Calculated properties

a-InGaO (In:Ga = 1:2), 14 non-hydroxyl O atoms (those within 4 Å of the defect) at interstitial H (charge +1; as a hydroxyl; nearest metals Ga at 2.4 Å, Ga at 2.4 Å, Ga at 2.7 Å, Ga at 2.8 Å and Ga at 3.0 Å) by r2SCAN meta-GGA (remark: not checked against measurements; a learned potential made the glass; includes a lasting rearrangement of the glass; without the cell's charged background, about 0.2 eV higher per unit of positive charge) -> mean initial-state ΔE_B(O 1s) relative to the same atoms with no defect -0.01 eV
a-In–Ga–Zn–O with cation ratio In:Ga:Zn = 1:3:2, 96 O atoms, no defects, quench #7 by r2SCAN meta-GGA (remark: not checked against measurements; a learned potential made the glass) -> mean initial-state ΔE_B(O 1s) of the 12 atoms bonded to 1 In, 1 Ga and 1 Zn (vs. mean of all O) -0.33 eV, mean initial-state ΔE_B(O 1s) of the 8 atoms bonded to 1 In, 1 Ga and 2 Zn (vs. mean of all O) 0.26 eV
amorphous In-Ga-Zn oxide (In:Ga:Zn = 2:1:1), 11 O atoms (those within 4 Å of the defect) at an O vacancy holding one H (charge -1; as H on metal; the missing O was bonded to 2 Ga and 1 Zn; nearest metals Ga at 1.7 Å, Ga at 1.9 Å, Zn at 2.4 Å, Ga at 2.6 Å and Ga at 3.7 Å) by r2SCAN meta-GGA (remark: not checked against measurements; a learned potential made the glass; the structure isn't a minimum in HSE06; metals trap two of the electrons, and in HSE06 such forms are almost never as stable as charge +1; without the cell's charged background, about 0.2 eV higher per unit of positive charge) -> mean initial-state ΔE_B(O 1s) relative to the same atoms with no defect 0.00 eV
TiN(001)/m-HfO2(010)/TiN(001) (+3.7 O/nm²), model's 48 O atoms bonded to four Hf in the monoclinic HfO2(010) in a stack by PBEsol on r2SCAN geometries (remark: atoms' shifts narrowly missed their lab check; one small model of the interface; the shift's zero is unsure by a few tenths of an eV) -> average initial-state O 1s XPS shift from the mean binding energy in the monoclinic HfO2(010) region 3–5.5 Å away from the metal 0.22 eV, lowest value of the initial-state contribution to the O 1s binding energy shift, measured from the mean line in monoclinic HfO2(010) at a distance of 3 to 5.5 Å from the metal -0.05 eV, upper end of the range of initial-state oxygen 1s XPS shifts from the mean peak position in monoclinic HfO2(010) at a distance of 3 to 5.5 Å from the metal 0.35 eV
a-In–Ga–Zn–O with cation ratio In:Ga:Zn = 1:1:4, 17 O atoms (those within 4 Å of the defect) at an O vacancy holding two H (charge 0; as two H on metals; the missing O was bonded to 4 Zn; nearest metals Zn at 1.9 Å, Zn at 2.0 Å, Zn at 2.1 Å, Zn at 2.1 Å and Zn at 3.7 Å) by r2SCAN meta-GGA (remark: not checked against measurements; a learned potential made the glass; includes a lasting rearrangement of the glass) -> mean initial-state ΔE_B(O 1s) relative to the same atoms with no defect -0.06 eV
amorphous In-Ga-Zn oxide (In:Ga:Zn = 2:3:1), 12 non-hydroxyl O atoms (those within 4 Å of the defect) at interstitial H (charge +1; as a hydroxyl; nearest metals Ga at 2.6 Å, Zn at 2.6 Å, Ga at 2.6 Å, Ga at 2.9 Å and Ga at 3.3 Å) by r2SCAN meta-GGA (remark: not checked against measurements; a learned potential made the glass; without the cell's charged background, about 0.2 eV higher per unit of positive charge) -> mean initial-state ΔE_B(O 1s) relative to the same atoms with no defect 0.25 eV
a-InZnO (In:Zn = 2:1), 11 O atoms (those within 4 Å of the defect) at interstitial H (charge -1; as H on metal; nearest metals Zn at 1.7 Å, In at 2.0 Å, Zn at 2.7 Å, In at 2.8 Å and In at 3.2 Å) by r2SCAN meta-GGA (remark: not checked against measurements; a learned potential made the glass; usually not the lowest form at this charge; without the cell's charged background, about 0.2 eV higher per unit of positive charge) -> mean initial-state ΔE_B(O 1s) relative to the same atoms with no defect 0.01 eV
amorphous InGaZnO4 (a-InGaZnO4), 16 O atoms (those within 4 Å of the defect) at an O vacancy holding two H (charge 0; as two H on metals; the missing O was bonded to 1 In and 2 Ga; nearest metals Ga at 2.0 Å, Ga at 2.0 Å, In at 2.4 Å, Zn at 2.9 Å and Zn at 3.0 Å) by r2SCAN meta-GGA (remark: not checked against measurements; a learned potential made the glass) -> mean initial-state ΔE_B(O 1s) relative to the same atoms with no defect 0.06 eV
a-In–Ga–Zn–O with cation ratio In:Ga:Zn = 2:1:3, 19 O atoms (those within 4 Å of the defect) at an O vacancy holding one H (charge -1; as H on metal; the missing O was bonded to 1 In, 2 Ga and 1 Zn; nearest metals Ga at 1.3 Å, In at 1.7 Å, Zn at 2.7 Å, Ga at 3.1 Å and Zn at 3.3 Å) by r2SCAN meta-GGA (remark: not checked against measurements; a learned potential made the glass; metals trap two of the electrons, and in HSE06 such forms are almost never as stable as charge +1; without the cell's charged background, about 0.2 eV higher per unit of positive charge) -> mean initial-state ΔE_B(O 1s) relative to the same atoms with no defect -0.15 eV
a-GaZnO (Ga:Zn = 1:1), 11 non-hydroxyl O atoms (those within 4 Å of the defect) at interstitial H (charge +1; as a hydroxyl; nearest metals Zn at 2.4 Å, Zn at 2.4 Å, Zn at 2.5 Å, Ga at 2.6 Å and Ga at 2.7 Å) by r2SCAN meta-GGA (remark: not checked against measurements; a learned potential made the glass; includes a lasting rearrangement of the glass; without the cell's charged background, about 0.2 eV higher per unit of positive charge) -> mean initial-state ΔE_B(O 1s) relative to the same atoms with no defect 0.06 eV
La-doped HfO2/SiO2/Si(001), model's 3 O atoms bonded to two Si and one La in the amorphous SiO2 on the channel's upper face in a stack by PBEsol on HSE06 geometries (remark: atoms' shifts narrowly missed their lab check; one small model of the interface) -> average initial-state O 1s XPS shift from the mean binding energy inside the amorphous SiO2 on the top side of the channel 0.35 eV, minimum O 1s core-electron binding energy (CEBE) shift in the initial-state picture, relative to the mean CEBE inside the amorphous SiO2 atop the channel -0.04 eV, maximum O 1s BE shift without core-hole relaxation, w.r.t. the mean inside the a-SiO2 on the channel's top side 0.62 eV
a-InZnO (In:Zn = 1:5), 11 O atoms (those within 4 Å of the defect) at an O vacancy (charge 0; the missing O was bonded to 4 Zn; nearest metals Zn at 1.4 Å, Zn at 1.7 Å, Zn at 2.1 Å, Zn at 2.5 Å and Zn at 3.6 Å) by r2SCAN meta-GGA (remark: not checked against measurements; a learned potential made the glass) -> mean initial-state ΔE_B(O 1s) relative to the same atoms with no defect 0.18 eV